- monoclinic Cs<sub>2</sub>NaFe(CN)<sub>6</sub> (P2<sub>1</sub>/c): r2SCAN ΔE<sub>f</sub> -0.20 eV/atom
- rhombohedral intermetallic Sc<sub>2</sub>CrBe<sub>3</sub> (R-3m): r2SCAN shear elastic modulus 63 GPa, elastic modulus 151 GPa
- trigonal BaFeON (P3<sub>1</sub>): r²SCAN+rVV10 ρ 5.60 g cm⁻³, decomposition energy (negative if stable) 34 meV/atom, cohesive energy per atom 5.17 eV/atom
- trigonal silver palladium bromide Ag<sub>2</sub>PdBr<sub>6</sub> (P-31m): HSE06 calculated band gap 0.54 eV
- monoclinic C<sub>2</sub>SbH<sub>6</sub>Cl (P2<sub>1</sub>/m): r²SCAN+rVV10 average volume per atom 13.0 Å3/atom
- monoclinic TlP<sub>4</sub>Cl (P2<sub>1</sub>/m): r²SCAN+rVV10 shear elastic modulus 13.2 GPa, elastic modulus 33.5 GPa
- orthorhombic SrSiO<sub>3</sub> (Pna2<sub>1</sub>): DD-r²SCANH with spin-orbit coupling smallest vertical gap relative to the band gap E<sub>g</sub>, both from DD-r2SCANH 0.11 eV
- trigonal lithium magnesium aluminum fluoride LiMg<sub>2</sub>AlF<sub>8</sub> (P312): r2SCAN average volume per atom 10.0 Å3/atom